In the lab, ZnSe (P63mc) shows a melting point of 1793 K (wurtzite). In the lab, ZnSe (F-43m) shows a shear modulus of 29.1 GPa and a Young's modulus of 70 GPa (CVD material). We ran DFT-r2SCAN on hexagonal zinc selenide and found that its m.p. is 1628 K, its polycrystalline shear modulus in the Voigt-Reuss-Hill approximation is 30.13 GPa, its VRH-averaged elastic modulus E is 78.36 GPa, its C11 is 108.0 GPa and its C12 is 49.29 GPa.

Measurements on LiI (Fm-3m) find a melting point of 467 °C. We ran DFT-r2SCAN on LiI in Fm-3m and found that its m.p. is 606.2 K.

In the lab, NaCl (Fm-3m) shows a melting point of 1074 K (NaCl type). When rock-salt NaCl in Fm-3m is calculated with DFT-r2SCAN, the m.p. is 1044 K.

In experiments on CaS (cubic, Fm-3m) at ambient pressure, the melting point is 2525 °C, or 2798 K. When rock-salt calcium sulfide in Fm-3m (under 3 GPa pressure) is calculated with DFT-r2SCAN, the m.p. is 3135 K.